* In6Te2SeS12 (I4/m): DFT (PBEsol) enthalpy of mixing ΔH_mix from the I4/m end members In2TeS4 and In2SeS4 2.632 meV/atom, harmonic mean of the directional hole effective masses 1.363 m_e